First-principles data

1. rs-GaN with 25 cation% Ca and 25 cation% Zr, fully relaxed Ga₂₄Ca₁₂Zr₁₂N₄₈ supercell, one special quasi-random structure: HSE06 on r²SCAN+rVV10 geometries (remark: the same calculation in r2SCAN+rVV10 missed its lab check) energy relative to the wurtzite-type (B4) structure 184.9 meV per formula unit
2. an isolated pair of neutral Se and Kr atoms, lowest electronic state found, head-on collision, by centre-of-mass energy: scalar-relativistic ωB97M-V (remark: not checked against measurements) distance of closest approach at 1 eV 2.431 angstrom, distance of closest approach at 3 eV 1.984 angstrom, distance of closest approach at 10 eV 1.682 angstrom, distance of closest approach at 30 eV 1.415 angstrom, distance of closest approach at 100 eV 1.115 angstrom, distance of closest approach at 300 eV 0.847 angstrom
3. the gas-phase dissociative electron attachment e⁻ + OsO4 → OsO3⁻ + O: PBE0-D3(BJ)//ωB97X-D3(BJ) (remark: not checked against measurements) thermochemical threshold Eth(0 K) 2.01 eV
4. MoSi₂ (I4/mmm), isolated 0.68 nm thick (110) slab, 3 monolayers, 300 K, transport along [11̄1̄]: RPBE on rescaled r²SCAN geometries (remark: not checked against measurements) G_ball/W 5.36 G₀/nm, Sharvin conductance per unit cross section GSh/A 0.606 ×10¹⁵ S/m², ballistic conductance per area normalized to the bulk value 4.17, σ/σ_bulk in the constant relaxation time approximation with τ = τ_bulk 2.71
5. first intermediate on the reaction profile for In-As bond breaking in water with HBr as the etchant (InAs represented by the InCl₂(H₂O)-AsH₂ cluster), 3 further explicit waters, etchant at 1 mol/L, its parts already together, a path on which the metal first binds the new group; at this point: with the bond whole and a new group other than water on the metal: ωB97M-V/SMD//B3LYP-D4 WBI of the In–As bond to the leaving group 0.93, net atomic charge of the indium centre from intrinsic atomic orbitals 0.85 e, q_IAO(leaving As) -0.13 e, In-Br Wiberg bond order (new bond) 0.72
6. monoclinic HfO2 (P21/c), N on O's site next to Sn on Hf's site, charge +4, at a 3-fold site of O, C1 symmetry: HSE06 at r²SCAN's lattice mean separation of the defect's nitrogen atom from 2 neighbouring oxygen atoms 1.343 angstrom
7. p(2×1)-O/Mo(110) (0.5 ML, threefold hollow), C atom (in C3H9Si; bonded to 3 H and Si; one of 3 alike) of reacted SiHMe3 (split into C3H9Si (on O) and H (on Mo)), surface concentration Γ = 0.89 nm⁻²: PBEsol ΔSCF on r²SCAN+rVV10 geometries (remark: not checked against measurements; other products may be lower) core-level C 1s binding-energy shift (relative to C bonded to 3 H and Si in gaseous SiHMe3, after adding the adsorbate-free surface's work function) -0.72 eV
8. monoclinic (P21/c) HfO2 with Ce on 12.5% of the cation sites, clamped to the polar phase's (111) plane at +2% biaxial strain, in its own lowest orientation, one quasi-random Hf28Ce4O64 cell: PBEsol (remark: not checked against measurements) mean strain-clamped static permittivity, electronic plus ionic 21.6, clamped out-of-plane static dielectric constant, long axis tilted ~55° and 2-fold axis ~55° from the film normal, the normal lying within the obtuse angle 22.5, mean optical dielectric constant 5.46, smallest principal value of εr^S (static) 18.7, intermediate principal component of the static permittivity tensor (clamped) 22.5, largest eigenvalue of the static dielectric tensor at fixed strain 23.7
9. thermal ALD of Ir on Ir(111) using IrF₆ and B₂H₆, doses: 10 Pa for 2 s then 100 Pa for 10 s, with 5 s purges: a mean-field microkinetic model on r²SCAN+rVV10//rev-vdW-DF2 (worse than guessing on published processes) (remark: this model missed its lab check; saturation is unsure, as dense layers rebuild the surface; no growth of Ir, with solid B favoured; that may be false, as this functional puts deposition too far uphill) net growth per cycle of iridium at a deposition temperature of 100 °C 0.00 atoms/nm²
10. α-quartz SiO2 (P3221), Al on Si's site next to C on Si's site, charge +1, spin 1, about C1 symmetry, nucleus: O with 1 Si at 1.60 Å and 1 Al at 1.68 Å, 5.17 Å from the atom with the most spin: PBEsol on HSE06 geometries isotropic hyperfine interaction with the oxygen-17 nucleus -1.77 MHz, ¹⁷O axial hyperfine parameter b with A∥ = a + 2b -9.19 MHz, ¹⁷O quadrupolar coupling constant CQ -3.11 MHz, spin density integrated over the atom's Voronoi cell 0.119 electrons
11. cadmium–barium neutral-atom pair in isolation, lowest electronic state found, relative to the separated-atom limit: scalar-relativistic r²SCAN (remark: not checked against measurements) interatomic potential energy U(r) at r = 0.8 Å 738.4 eV, interatomic potential energy U(r) at r = 0.9 Å 466.3 eV, interatomic potential energy U(r) at r = 1 Å 294.1 eV, interatomic potential energy U(r) at r = 1.1 Å 188.6 eV, interatomic potential energy U(r) at r = 1.2 Å 123.8 eV, interatomic potential energy U(r) at r = 1.3 Å 83.18 eV
12. amorphous-phase In₂O₃, In atom (bonded to 5 O; 3.38 Å from the defect) at interstitial H (charge -1; as H on metal; nearest metals In at 2.0 Å, In at 2.0 Å, In at 2.6 Å, In at 2.8 Å and In at 3.4 Å): r²SCAN (remark: not checked against measurements; a learned potential made the glass; usually not the lowest form at this charge; without the cell's charged background, about 0.2 eV higher per unit of positive charge; with the core hole its sign may differ) initial-state In 1s core-level shift (CLS) from the mean In binding energy in the defect-free film 0.17 eV, initial-state ΔBE(In 1s) vs. the same atom without the defect -0.03 eV